HSE06 predicts that an Y–vacancy defect pair (Y_Zr–V_O) in HfZrO4 (hafnium zirconate) (space group No. 7) (polar orthorhombic phase, Hf and Zr in alternate (001) planes, charge +2, spin 1/2, on the O site with 1 Hf and 2 Zr at a mean 2.11 Å, about C1 symmetry) has a net spin on all the Hf atoms of -0.03 electrons, a net spin on all the O atoms of 1.04 electrons, a net spin on all the Y atoms of 0.00 electrons and a net spin on all the Zr atoms of -0.01 electrons. HSE06 predicts that a Sr–W defect pair (Sr_Hf–W_Hf) in monoclinic hafnium(IV) oxide (charge -2, spin 1, about C1 symmetry) has a net spin on all the Hf atoms of 0.07 electrons, a net spin on all the O atoms of 0.44 electrons, a net spin on all the Sr atoms of 0.00 electrons and a net spin on all the W atoms of 1.49 electrons.